Computed values

* dehydroxylated pyrophyllite (Al₂Si₄O₁₁) in P-1, no. 2: DFT (LDA) theoretical bandgap energy 4.58 eV
* SnPb₃S₄ in C2/c, no. 15, uniaxial [001] strain of -1%: DFT-HSE06 theoretical bandgap energy 0.42 eV